YCI [C2/m, monoclinic] by r2SCAN+rVV10, from the optical spectrum → Drude plasma frequency 2.86 eV
PdGe<sub>2</sub>Se<sub>2</sub>S<sub>2</sub> [P2/m, monoclinic] by r2SCAN, of the electrons alone → Δn 0.686, n 2.837